DFT results

Crystal & Space group & Method & Remark & Result \\
\hline
MgHgS2 & Cm & MACE-MPA-0 (machine-learned potential) & - & shear modulus (Hill average) 17.07 GPa; Young's modulus (Hill average) 46.12 GPa; Poisson's ratio (Hill average) 0.351; longitudinal speed of sound in a polycrystal 3.947 km/s; transverse speed of sound in a polycrystal 1.890 km/s; elastic Debye temperature 216.1 K \\
CoAg5 & Cmmm & EAM (force field) & not the ground state & shear modulus (Hill average) 39.93 GPa; Young's modulus (Hill average) 107.5 GPa; Poisson's ratio (Hill average) 0.346; longitudinal speed of sound in a polycrystal 4.062 km/s; transverse speed of sound in a polycrystal 1.972 km/s; elastic Debye temperature 261.1 K \\
AuSeCl & P-1 & PET-OMat-S+D3(BJ) (machine-learned potential) & - & shear modulus (Hill average) 8.69 GPa; Young's modulus (Hill average) 22.92 GPa; Poisson's ratio (Hill average) 0.320 \\
NbSbP2O10 & P4mm, tetragonal & SevenNet-0 (machine-learned potential) & - & shear modulus (Hill average) 70.07 GPa; Young's modulus (Hill average) 177.5 GPa; highest zone-centre vibration of the computed cell 1111 cm⁻¹; Poisson's ratio (Hill average) 0.266; longitudinal speed of sound in a polycrystal 7.200 km/s; transverse speed of sound in a polycrystal 4.063 km/s \\
Zr2TiPt & P4/mmm & EAM (force field) & - & shear modulus (Hill average) 27.28 GPa; Young's modulus (Hill average) 76.34 GPa; elastic constant C11 134.9 GPa; elastic constant C12 123.0 GPa; elastic constant C13 121.9 GPa; elastic constant C33 132.7 GPa \\
In$_3$Ga$_3$AlAs$_7$ & R3m, rhombohedral & PET-MAD-S 1.6 (machine-learned potential) & - & shear modulus (Hill average) 32.06 GPa; Young's modulus (Hill average) 81.58 GPa; elastic constant C11 106.5 GPa; elastic constant C12 37.94 GPa; elastic constant C13 31.97 GPa; elastic constant C33 121.3 GPa \\
YRu$_2$GeSi & I4mm, tetragonal & PET-OMat-S (machine-learned potential) & - & shear modulus (Hill average) 67.08 GPa; Young's modulus (Hill average) 174.0 GPa; elastic constant C11 241.5 GPa; elastic constant C12 98.32 GPa; elastic constant C13 100.9 GPa; elastic constant C33 204.0 GPa \\
Ti$_3$GaC & Cmcm, orthorhombic & MACE-MPA-0 (machine-learned potential) & - & shear modulus (Hill average) 77.36 GPa; Young's modulus (Hill average) 196.0 GPa; Poisson's ratio (Hill average) 0.267; longitudinal speed of sound in a polycrystal 6.761 km/s; transverse speed of sound in a polycrystal 3.814 km/s; elastic Debye temperature 523.2 K \\
MgAl2SnO6 & R3 & rigid-ion Morse (force field) & - & shear modulus (Hill average) 95.04 GPa; Young's modulus (Hill average) 245.7 GPa; elastic constant C11 374.8 GPa; elastic constant C12 153.9 GPa; elastic constant C13 107.0 GPa; elastic constant C33 311.3 GPa \\
In3Ga2Al2P7 & R3m & PET-OMat-S+D3(BJ) (machine-learned potential) & - & shear modulus (Hill average) 37.78 GPa; Young's modulus (Hill average) 96.96 GPa; elastic constant C11 130.2 GPa; elastic constant C12 48.29 GPa; elastic constant C13 41.36 GPa; elastic constant C33 148.9 GPa \\
BaMg2P2O8 & P-3 & PET-MAD-S 1.6 (machine-learned potential) & - & shear modulus (Hill average) 25.72 GPa; Young's modulus (Hill average) 68.96 GPa; elastic constant C11 115.6 GPa; elastic constant C12 56.96 GPa; elastic constant C13 51.18 GPa; elastic constant C33 101.6 GPa \\
HgZn3STe3 & R3m & Stillinger-Weber (force field) & - & shear modulus (Hill average) 22.13 GPa; Young's modulus (Hill average) 59.48 GPa; elastic constant C11 96.08 GPa; elastic constant C12 51.07 GPa; elastic constant C13 44.96 GPa; elastic constant C33 97.48 GPa \\
calcite-type ScBO$_3$ & - & GGA-PBEsol & - & shear modulus (Hill average) 80.77 GPa; Young's modulus (Hill average) 209.6 GPa; elastic constant C11 339.6 GPa; elastic constant C12 137.1 GPa; elastic constant C13 113.4 GPa; elastic constant C33 203.9 GPa \\
Ta$_2$HfC$_2$Si & I4mm, tetragonal & PET-MAD-S 1.6 (machine-learned potential) & - & shear modulus (Hill average) 72.63 GPa; Young's modulus (Hill average) 193.1 GPa; elastic constant C11 322.9 GPa; elastic constant C12 156.8 GPa; elastic constant C13 144.0 GPa; elastic constant C33 211.7 GPa \\
V$_3$Rh$_2$Pt & P4/mmm, tetragonal & SevenNet-0 (machine-learned potential) & - & shear modulus (Hill average) 47.26 GPa; Young's modulus (Hill average) 133.0 GPa; elastic constant C11 322.7 GPa; elastic constant C12 165.9 GPa; elastic constant C13 220.2 GPa; elastic constant C33 309.9 GPa \\
Pb5SeTe4 & R-3m & GGA-PBEsol & - & shear modulus (Hill average) 27.62 GPa; Young's modulus (Hill average) 69.15 GPa; elastic constant C11 82.04 GPa; elastic constant C12 21.47 GPa; elastic constant C13 36.20 GPa \\
TaNb$_2$Mn$_3$Co$_3$Ga$_3$ & Imm2, orthorhombic & r²SCAN & - & shear modulus (Hill average) 124.6 GPa; Young's modulus (Hill average) 315.8 GPa; highest zone-centre vibration of the computed cell 294.2 cm⁻¹; energy of mixing from TaMnCoGa and NbMnCoGa in the F-43m structure -0.133 meV/atom; Poisson's ratio (Hill average) 0.267; longitudinal speed of sound in a polycrystal 6.295 km/s \\
AlNi$_2$In & P6$_3$/mmc, hexagonal & SevenNet-0 (machine-learned potential) & - & shear modulus (Hill average) 36.05 GPa; Young's modulus (Hill average) 97.89 GPa; elastic constant C11 175.7 GPa; elastic constant C12 100.9 GPa; elastic constant C13 89.20 GPa; elastic constant C33 135.3 GPa \\
In4NP2As & Pmm2 & PET-OMAD-S (machine-learned potential) & - & shear modulus (Hill average) 30.84 GPa; Young's modulus (Hill average) 80.81 GPa; Poisson's ratio (Hill average) 0.310; Vickers hardness (empirical estimate) 4.657 GPa; longitudinal speed of sound in a polycrystal 4.523 km/s; transverse speed of sound in a polycrystal 2.373 km/s \\
PbZn$_3$Te$_4$ & P-43m, cubic & optB88-vdW & doubtful: the pseudopotential, basis or grid may have caused an error & shear modulus (Hill average) 1.67 GPa; Young's modulus (Hill average) 4.94 GPa; elastic constant C44 0.33 GPa \\
In2Ga3As4Sb & R3m & PET-OMAD-S (machine-learned potential) & - & shear modulus (Hill average) 26.27 GPa; Young's modulus (Hill average) 67.59 GPa; elastic constant C11 87.03 GPa; elastic constant C12 33.74 GPa; elastic constant C13 31.38 GPa; elastic constant C33 109.2 GPa \\
TiIr$_3$ & P6$_3$/mmc, hexagonal & MACE-MPA-0 (machine-learned potential) & - & shear modulus (Hill average) 137.7 GPa; Young's modulus (Hill average) 359.5 GPa; elastic constant C11 550.5 GPa; elastic constant C12 223.6 GPa; elastic constant C13 185.1 GPa; elastic constant C33 493.4 GPa \\
ZrZnGa$_2$ & P4/mmm, tetragonal & MACE-MPA-0 (machine-learned potential) & - & shear modulus (Hill average) 67.82 GPa; Young's modulus (Hill average) 170.8 GPa; elastic constant C11 192.2 GPa; elastic constant C12 77.36 GPa; elastic constant C13 80.07 GPa; elastic constant C33 204.2 GPa \\
TiNi$_4$Pt & F-43m, cubic & EAM (force field) & - & shear modulus (Hill average) 73.65 GPa; Young's modulus (Hill average) 195.4 GPa; elastic constant C11 270.8 GPa; elastic constant C12 146.8 GPa; elastic constant C44 82.64 GPa; Poisson's ratio (Hill average) 0.327 \\
Sc$_4$Au$_4$Sn$_3$Ge & P-43m, cubic & GGA-PBEsol & - & shear modulus (Hill average) 48.71 GPa; Young's modulus (Hill average) 126.2 GPa; highest zone-centre vibration of the computed cell 243.2 cm⁻¹; energy of mixing from ScAuSn and ScAuGe in the F-43m structure 9.263 meV/atom; Poisson's ratio (Hill average) 0.295; longitudinal speed of sound in a polycrystal 4.321 km/s \\
Nb$_2$W$_5$ & R-3m, rhombohedral & PET-MAD-S 1.6 (machine-learned potential) & - & shear modulus (Hill average) 97.45 GPa; Young's modulus (Hill average) 251.0 GPa; elastic constant C11 329.0 GPa; elastic constant C12 132.7 GPa; elastic constant C13 132.7 GPa; elastic constant C33 322.6 GPa \\
LiCa$_2$NS & P4/mmm, tetragonal & GGA-PBEsol & - & shear modulus (Hill average) 50.90 GPa; Young's modulus (Hill average) 122.1 GPa; elastic constant C11 164.5 GPa; elastic constant C12 35.34 GPa; elastic constant C13 21.36 GPa \\
Ga3NP2 & Imm2 & r²SCAN & - & shear modulus (Hill average) 68.20 GPa; Young's modulus (Hill average) 169.3 GPa; Poisson's ratio (Hill average) 0.241; Vickers hardness (empirical estimate) 10.30 GPa; longitudinal speed of sound in a polycrystal 6.546 km/s \\
RbNa$_2$CuO$_2$ & I4/mmm, tetragonal & GGA-PBEsol & - & shear modulus (Hill average) 8.18 GPa; Young's modulus (Hill average) 23.01 GPa; elastic constant C11 72.33 GPa; elastic constant C12 21.15 GPa; elastic constant C13 33.60 GPa \\
Cd$_4$HgSTe$_4$ & R3m, rhombohedral & Stillinger-Weber (force field) & - & shear modulus (Hill average) 21.05 GPa; Young's modulus (Hill average) 54.76 GPa; elastic constant C11 76.08 GPa; elastic constant C12 31.88 GPa; elastic constant C13 29.19 GPa; elastic constant C33 79.77 GPa \\
BaTe & P63/mmc & r²SCAN & - & shear modulus (Hill average) 16.07 GPa; Young's modulus (Hill average) 40.88 GPa; elastic constant C11 45.20 GPa; elastic constant C12 21.77 GPa; elastic constant C13 16.85 GPa \\
HfV$_3$C$_4$ & Pm-3m, cubic & PET-MAD-S 1.6 (machine-learned potential) & - & shear modulus (Hill average) 152.2 GPa; Young's modulus (Hill average) 377.5 GPa; highest zone-centre vibration of the computed cell 785.7 cm⁻¹; energy of mixing from HfC and VC in the Fm-3m structure 119.8 meV/atom; Poisson's ratio (Hill average) 0.240; longitudinal speed of sound in a polycrystal 7.491 km/s \\